First-principles data

## MoHfSi₄ (P4/mmm), neutral Si vacancy defect (14-fold site), relative to the pure elements, supercell of 24 atoms
r2SCAN results
remark: doubtful: a label or description may not fit the structure that was computed
E_form: 2.54 eV

## ZnMg₃O₄ (C2/c), neutral Zn-on-Mg antisite (site 2 of 2), relative to the pure elements, supercell of 32 atoms
optPBE-vdW results
remark: doubtful: it includes the strain energy of another functional's geometry
E_form: 3.10 eV

## Ti₄HfC₂N₃ (R3m), neutral Hf vacancy defect, relative to the pure elements, supercell of 40 atoms
PBEsol results
E_form: 5.12 eV

## Al₈CoRu₇ (Cmmm), neutral Co-on-Al antisite (next to 8 Ru), relative to the pure elements, supercell of 32 atoms
vdW-DF-C09 results
remark: doubtful: it includes the strain energy of another functional's geometry
E_form: 1.86 eV

## ZrPbTl₂S₄ (C2/c), neutral H interstitial, relative to the pure elements, supercell of 32 atoms
r2SCAN results
E_form: 1.74 eV

## In2Ga2STe5 (Cm), neutral Ga vacancy (site 2 of 2), 30-atom cell, from the pure elements
HSE06 results
remark: doubtful: it includes the strain energy of another functional's geometry
E_form: 2.14 eV

## Pb₄Se₃Te (I4/mmm), neutral Pb-on-Se antisite (site 2 of 2), relative to the pure elements, supercell of 40 atoms
HSE06 results
remark: doubtful: it includes the strain energy of another functional's geometry
E_form: 2.76 eV

## In3AlN3As (Pm), neutral In-on-Al antisite, 32-atom cell, from the pure elements
r2SCAN+rVV10 results
E_form: 1.87 eV

## NiCu (R-3m), neutral H interstitial, 36-atom cell, Ni-rich
PBEsol results
E_form: -0.29 eV

## Y3RuO6 (R-3), neutral Cu interstitial, 40-atom cell, from the pure elements
PBEsol results
E_form: 2.51 eV

## Bi₂Ba₂O₂Te₃ (C2/m), neutral Te self-interstitial, relative to the pure elements, supercell of 27 atoms
LDA results
remark: doubtful: it includes the strain energy of another functional's geometry
E_form: 1.44 eV

## YScCu (I4mm), neutral Y-on-Sc antisite, 27-atom cell, from the pure elements
HSE06 results
remark: doubtful: it includes the strain energy of another functional's geometry
E_form: 0.14 eV